an extra Rh atom in amorphous Si2N2O, charge -1, Fermi level at mid-gap, mean over cells' lowest sites by PBEsol on r2SCAN geometries (remark: not checked against measurements; a learned potential made the glass) => solution energy (against bulk Rh) 1.85 eV, solution energy (against a free Rh atom) -4.82 eV
extra Sb atom in hydrogenated amorphous silicon carbide (SiC:H) with 42% H, +1 charge state, Fermi level at the middle of the gap, averaged over supercells using the most stable site in each by r2SCAN+rVV10 on r2SCAN geometries (remark: not checked against measurements; the glass is a bond-switching model; the glass settled further in some cells) => solution energy (against bulk Sb) 2.53 eV, solution energy (against a free Sb atom) -0.26 eV
Pd2Si (P-62m), Mo on Pd's site, the lowest of the inequivalent sites, rich limits set by the pure elements or spontaneous vacancies, ignoring other compounds by PBEsol on r2SCAN geometries (remark: not checked against measurements) => solution energy (Pd-rich, Mo from bulk Mo) 1.83 eV, solution energy (Si-rich, Mo from bulk Mo) 0.68 eV
hexagonal niobium nitride (NbN) (#187), C bound to the N vacancy, C adjacent to 6 Nb and 2 N, including the cost of creating the vacancy, CH₄ as C source with H₂ as by-product, elemental reservoir for the removed N by r2SCAN+rVV10 on rescaled r2SCAN geometries (remark: not checked against measurements) => solution energy (without zero-point energy) 3.15 eV, solution energy (with zero-point energy from r2SCAN) 2.60 eV
tetragonal CuAl₂ intermetallic (#140), Re-on-Al substitution by optB86b-vdW on r2SCAN geometries (remark: not checked against measurements) => solution energy (against bulk Re and bulk Al) 1.20 eV
cubic hafnium carbide (HfC) (#225), Sn at an interstitial site by optB86b-vdW on r2SCAN geometries (remark: not checked against measurements; it pushes an atom of C off its site) => solution energy (against bulk Sn) 9.87 eV
tetragonal Ru₂Al₃ intermetallic (#139), Hf-on-Al substitution, most stable of the symmetry-inequivalent sites, chemical-potential limits from the pure elements or the onset of spontaneous vacancies, other compounds neglected by DFT (r2SCAN) (remark: not checked against measurements) => solution energy (Ru-rich, Hf from bulk Hf) -1.62 eV, solution energy (Al-rich, Hf from bulk Hf) -0.34 eV
hexagonal titanium silicide (Ti₅Si₃) (#193), B bound to the Si vacancy, B adjacent to 9 Ti, counting the cost of creating the vacancy, α-rhombohedral boron as B source, pure Si as sink for the removed atom by PBEsol on rescaled r2SCAN geometries (remark: not checked against measurements) => solution energy (without zero-point energy) 1.35 eV
tetragonal tantalum nitride (Ta₄N₅) (#87), Ni at an interstitial site by RPBE on r2SCAN geometries (remark: not checked against measurements) => solution energy (against bulk Ni) 2.19 eV
tetragonal iridium oxide (IrO₂) (#136), Zn-on-Ir substitution by optB86b-vdW on r2SCAN geometries (remark: not checked against measurements) => solution energy (against bulk Zn and bulk Ir) -1.03 eV
cubic AuAl₂ intermetallic (#225), Na-on-Au substitution by PBEsol on r2SCAN geometries (remark: not checked against measurements) => solution energy (against bulk Na and bulk Au) 4.37 eV
amorphous Ga2O3, one triplet O2 molecule, at one cell's lowest site, centred 2.37 Å from the nearest atom of the undisturbed glass, closest contact O to O 2.39 Å by PBE0-D3(BJ) on r2SCAN+rVV10 geometries (remark: not checked against measurements; a learned potential made the glass; the search can miss sites where the gas takes an electron or reacts) => solution energy (from the free gas, negative if bound) 0.83 eV